{"formula": "rock-salt GaN", "sg": "Fm-3m", "case": "Mo_Ga, 1 out of 27", "xc": "LDA", "remark": "doubtful: the run may have ended in a false, metastable or unconverged electronic or spin state", "net spin magnetisation per cell [μ_B]": 0.000, "largest on-site spin moment [μ_B]": 0.000}
{"formula": "Ca2 Pt4 Sn3 Zn1", "sg": "P-4m2", "case": "V_Sn⁰ (5-fold site), 30-site supercell", "xc": "r²SCAN", "electronic DOS in a window of about ±0.4 eV centered on the Fermi energy [states/eV per atom]": 0.462}